{"formula": "SrCu2O3", "sg": "Pmmn, orthorhombic", "case": "uniaxially strained by -1% along [001]", "xc": "DFT-PBEsol", "remark": "without LO-TO splitting", "highest zone-center phonon [cm-1]": 616}
{"formula": "NaLiBeS2", "sg": "Ima2, orthorhombic", "xc": "DFT-r2SCAN", "density [g/cm³]": 2.051, "mean distance to the nearest neighbour [Å]": 2.329, "lattice constant a [Å]": 5.418, "lattice constant b [Å]": 10.54, "lattice constant c [Å]": 5.846, "mean distance from Na to its 10 nearest neighbours [Å]": 2.938}
{"formula": "Ga2AsSb", "sg": "Pmn21", "xc": "PET-MAD-S 1.6 (machine-learned potential)", "volume [Å³/atom]": 25.7}
{"formula": "BeMgSnSiP4", "sg": "I-4", "xc": "PET-MAD-S 1.6 (machine-learned potential)", "bulk modulus [GPa]": 72}
{"formula": "Cu2CdSnS2Te2", "sg": "Fmm2, orthorhombic", "xc": "DFT-PBEsol", "lowest optical phonon at the zone centre (negative if imaginary) [cm⁻¹]": 44.26}
{"formula": "SrAu2Zn", "sg": "R-3m, rhombohedral", "case": "constrained to the SrRh2Zn lattice", "xc": "DFT-PBEsol", "resistivity times mean free path, ρλ (in the basal plane) [10⁻¹⁶ Ω m²]": 10.38, "resistivity times mean free path, ρλ (along c) [10⁻¹⁶ Ω m²]": 26.26}
{"formula": "Zr2S", "sg": "P6_3/mmc, hexagonal", "case": "uniaxially strained by +0.75% along [0001]", "xc": "DFT (LDA)", "density of states within about 0.2 eV of the Fermi level [states/eV per atom]": 0.450, "energy relative to the unstrained cell [meV/atom]": 0.899, "uniaxial stress, positive in tension [GPa]": 1.626}
{"formula": "TaPt2SSe5", "sg": "P3m1", "case": "-0.8% biaxial strain in the (0001) plane", "xc": "TM", "density of states within about 0.2 eV of the Fermi level [states/eV per atom]": 0.248}
{"formula": "CsMgSbBr6", "sg": "P312, trigonal", "case": "at p = 6 GPa", "xc": "HISS", "calculated smallest direct gap [eV]": 3.441}
{"formula": "Ti2TaMo3", "sg": "P3m1", "xc": "DFT (LDA)", "remark": "doubtful: it includes the strain energy of another functional's geometry", "formation energy [eV/atom]": -0.10}
{"formula": "Ti3TaIn2", "sg": "P4/mmm, tetragonal", "case": "at p = 2.5 GPa", "xc": "DFT-r2SCAN", "remark": "without LO-TO splitting", "highest zone-center phonon [cm-1]": 257}
{"formula": "AgCuIn2Te4", "sg": "I-42m, tetragonal", "case": "(001) in-plane biaxial strain of -2%", "xc": "DFT-r2SCAN", "energy relative to the unstrained cell [meV/atom]": 4.208, "mean in-plane stress, positive in tension [GPa]": -1.070}
{"formula": "RbScGeBr2Cl4", "sg": "C2, monoclinic", "xc": "vdW-DF-cx", "formation energy [eV/atom]": -1.90}
{"formula": "HgGaAlTe3Se", "sg": "P1", "xc": "DFT-r2SCAN", "volume [Å³/atom]": 31.2}
{"formula": "Na2HgSnSe2S2", "sg": "C2", "xc": "DFT-PBEsol", "mean distance from Se to its 4 nearest neighbours [Å]": 2.733, "mean distance from S to its 4 nearest neighbours [Å]": 2.627}
{"formula": "YCuAg", "sg": "C2/m, monoclinic", "xc": "vdW-DF2", "volume [Å³/atom]": 21.7}
{"formula": "ZrMoSn2S8", "sg": "C2/m, monoclinic", "xc": "DFT-r2SCAN", "remark": "without LO-TO splitting", "highest zone-center phonon [cm-1]": 339}
{"formula": "RbBa2TaO5", "sg": "Immm, orthorhombic", "xc": "HSE06+BSE", "binding energy of the lowest direct exciton [eV]": 0.812, "energy of the lowest bright exciton [eV]": 4.339, "refractive index at 589 nm with excitons": 2.111}
{"formula": "Zr2CO", "sg": "Pmma, orthorhombic", "xc": "DFT-PBEsol", "resistivity at 300 K [μΩ cm]": 30.8}
{"formula": "Ta2CrCo", "sg": "Fm-3m, cubic", "case": "constrained to the Ta2CrRu lattice", "xc": "DFT-PBEsol", "magnetic moment [μB/atom]": 0.27}
{"formula": "Zr3C", "sg": "R-3c, rhombohedral", "xc": "DFT-PBEsol", "bulk modulus [GPa]": 130}
{"formula": "Heusler HfCo2Ga", "case": "uniaxially strained by -2% along [111]", "xc": "DFT-PBEsol", "magnetic moment [μB/atom]": 0.25, "observed": "unstrained HfCo2Ga (L2_1, Fm-3m): saturation moment per atom = 0.135 μB"}
{"formula": "B5N2P2Sb", "sg": "R3m, rhombohedral", "xc": "optB88-vdW", "remark": "doubtful", "density of states within about 0.2 eV of the Fermi level [states/eV per atom]": 0.142}
{"formula": "Li4CaSb2", "sg": "R-3m, rhombohedral", "xc": "PET-OMAD-S (machine-learned potential)", "formation energy [eV/atom]": -0.78}